First-principles data

Crystal  Space group  Case  Theory  Remark  Formation energy [eV]
SrCaTe4  P4/nbm  neutral Sr vacancy, 24-atom cell, from the pure elements  PET-OMat-S (machine-learned potential)  -  4.3
ZrMoN2  R-3, No. 148  neutral Zr vacancy (V(Zr)) (site 2 of 2), 48-atom cell, from the pure elements  DFT (LDA)  doubtful: it includes the strain energy of another functional's geometry  5.4
Rh2Ni2AsP  P4mm, No. 99  neutral antisite Rh on the As sublattice (Rh(As)), 24-atom cell, from the pure elements  DFT-r2SCAN  doubtful: it includes the strain energy of another functional's geometry  3.6
AuAgCuIn3  C2/m, No. 12  neutral antisite Au on the Ag sublattice (Au(Ag)), 36-atom cell, from the pure elements  PET-OMAD-S (machine-learned potential)  -  -0.3